First-principles data

P42/nmc tetragonal ZrO<sub>2</sub>, La on 12.5% of cation sites, compensating O vacancies on 3.12% of O sites, in-plane lattice fixed to the polar phase's (111) plane at -2% biaxial strain, most stable orientation of this phase, one Zr<sub>28</sub>La<sub>4</sub>O<sub>62</sub> special quasirandom structure by r²SCAN+rVV10 (remark: this method missed its lab check; the tetragonal cell is distorted, and is tetragonal only on average) => energy relative to the antipolar Pbca film -51.4 meV per formula unit